ZnCoTa [Cmcm, #63]
functional: r2SCAN meta-GGA
Ta 5d orbital occupancy per atom: 4.3
normalized first moment of the occupied Ta 5d projected density of states about E_F: -2.73 eV
Co 3d orbital occupancy per atom: 7.9
normalized first moment of the occupied Co 3d projected density of states about E_F: -2.17 eV
Zn 3d orbital occupancy per atom: 9.9
normalized first moment of the occupied Zn 3d projected density of states about E_F: -7.66 eV

Ba2HfZrSe6 [Fm-3m]
functional: r2SCAN+rVV10
Ba 5p orbital occupancy per atom: 6.0
occupied Ba 5p band center relative to the valence band maximum: -13.55 eV
Hf 5d orbital occupancy per atom: 2.8
Zr 4d orbital occupancy per atom: 2.8
Se 4p orbital occupancy per atom: 4.9
occupied Se 4p band center relative to the valence band maximum: -2.51 eV

C12H23NO4 [Cc, #9]
functional: r2SCAN+rVV10
C 2p orbital occupancy per atom: 2.9
occupied C 2p band center relative to the valence band maximum: -4.24 eV
H 1s orbital occupancy per atom: 0.7
occupied H 1s band center relative to the valence band maximum: -4.67 eV
O 2p orbital occupancy per atom: 4.7
occupied O 2p band center relative to the valence band maximum: -2.80 eV

Ga6Ba5 [Cmmm, #65]
functional: r2SCAN meta-GGA
Ba 5p orbital occupancy per atom: 6.0
normalized first moment of the occupied Ba 5p projected density of states about E_F: -14.06 eV
Ga 4s orbital occupancy per atom: 1.3
normalized first moment of the occupied Ga 4s projected density of states about E_F: -5.82 eV
Ga 4p orbital occupancy per atom: 2.7
normalized first moment of the occupied Ga 4p projected density of states about E_F: -1.65 eV

Al3HfSc12 [P4/mmm, #123]
functional: r2SCAN meta-GGA
Sc 3d orbital occupancy per atom: 1.9
normalized first moment of the occupied Sc 3d projected density of states about E_F: -1.04 eV
Hf 5d orbital occupancy per atom: 3.2
normalized first moment of the occupied Hf 5d projected density of states about E_F: -0.91 eV
Al 3p orbital occupancy per atom: 2.8
normalized first moment of the occupied Al 3p projected density of states about E_F: -1.84 eV

RbKGeSe2S [C2/m]
functional: r2SCAN+rVV10
Rb 4p orbital occupancy per atom: 6.0
occupied Rb 4p band center relative to the valence band maximum: -10.16 eV
K 3p orbital occupancy per atom: 6.0
occupied K 3p band center relative to the valence band maximum: -13.00 eV
Ge 4s orbital occupancy per atom: 1.2
occupied Ge 4s band center relative to the valence band maximum: -9.37 eV

UAc2NaSe6 [R3, #146]
functional: r2SCAN+rVV10
Se 4p orbital occupancy per atom: 4.5
occupied Se 4p band center relative to the valence band maximum: -1.58 eV

Sn3Ag5 [Cmcm, #63]
functional: r2SCAN meta-GGA
Ag 4d orbital occupancy per atom: 9.8
normalized first moment of the occupied Ag 4d projected density of states about E_F: -5.11 eV
Sn 5s orbital occupancy per atom: 1.7
normalized first moment of the occupied Sn 5s projected density of states about E_F: -6.98 eV
Sn 5p orbital occupancy per atom: 2.8
normalized first moment of the occupied Sn 5p projected density of states about E_F: -3.09 eV

Pb2In3RhLa3 [P-62m, #189]
functional: r2SCAN meta-GGA
La 5d orbital occupancy per atom: 2.1
normalized first moment of the occupied La 5d projected density of states about E_F: -2.11 eV
La 4f orbital occupancy per atom: 0.1
normalized first moment of the occupied La 4f projected density of states about E_F: -1.63 eV
Rh 4d orbital occupancy per atom: 8.3
normalized first moment of the occupied Rh 4d projected density of states about E_F: -2.35 eV

Ta4FeSi [P4/mcc]
functional: r2SCAN meta-GGA
Ta 5d orbital occupancy per atom: 4.0
normalized first moment of the occupied Ta 5d projected density of states about E_F: -2.27 eV
Fe 3d orbital occupancy per atom: 6.7
normalized first moment of the occupied Fe 3d projected density of states about E_F: -2.50 eV
Si 3p orbital occupancy per atom: 3.0
normalized first moment of the occupied Si 3p projected density of states about E_F: -4.27 eV

MnPt3Ge [P-1]
functional: r2SCAN meta-GGA
Ge 4p orbital occupancy per atom: 2.9
normalized first moment of the occupied Ge 4p projected density of states about E_F: -5.14 eV

Hf4TiZn5 [P4/mmm]
functional: r2SCAN meta-GGA
Hf 5d orbital occupancy per atom: 3.6
normalized first moment of the occupied Hf 5d projected density of states about E_F: -1.97 eV
Ti 3d orbital occupancy per atom: 3.2
normalized first moment of the occupied Ti 3d projected density of states about E_F: -1.42 eV
Zn 3d orbital occupancy per atom: 9.9
normalized first moment of the occupied Zn 3d projected density of states about E_F: -7.42 eV